Calculated properties

r2SCAN+rVV10 gives Ti4CaSrBa2O12 (I4mm, no. 107) (remark: doubtful: the cell and its end members may not have kept one structure) a mixing energy relative to BaSrTi2O6 and BaCaTi2O6 in the P4mm structure of 0.990 meV/atom.